With DD-PBE0 on HSE06 geometries, we obtain for a defect pair of a Be substitutional and a Si substitutional in cubic diamond (C) (q = -1, S = 1/2, approximately C_3v symmetry) a net spin on all the Be atoms of 0.23 electrons, a net spin on all the C atoms of 0.48 electrons and a net spin on all the Si atoms of 0.28 electrons.
With PBEsol on HSE06 geometries, we obtain for a defect pair of a Be atom occupying a Ga lattice site and a Ti atom occupying a Ga lattice site in β-Ga2O3 [C2/m] (q = +1, S = 1/2, at the Ga site with 4 O neighbors (avg. 1.84 Å) and the Ga site with 6 O neighbors (avg. 2.00 Å), approximately Cs symmetry) a net spin on all the Be atoms of -0.01 electrons, a net spin on all the Ga atoms of -0.01 electrons, a net spin on all the O atoms of 1.02 electrons and a net spin on all the Ti atoms of 0.00 electrons.